First-principles data

* Ni2O5P (I41/amd): r2SCAN+U density 4.54 g/cm^3, energy above the convex hull of competing phases 33 meV atom⁻¹, electronic DOS g(E_F) 0.20 per eV per atom
* InScTe2 (R-3m): r2SCAN+rVV10 density 5.72 g/cm^3, energy above the convex hull of competing phases 21 meV atom⁻¹, atomisation energy per atom 3.96 eV per atom, electronic DOS g(E_F) 0.13 per eV per atom
* MgO2V (Fd-3m): r²SCAN density 4.65 g/cm^3, energy above the convex hull of competing phases 25 meV atom⁻¹, atomisation energy per atom 5.61 eV per atom
* F8PdZr (Cccm): r2SCAN+rVV10 density 3.79 g/cm^3, energy above the convex hull of competing phases 85 meV atom⁻¹, atomisation energy per atom 4.41 eV per atom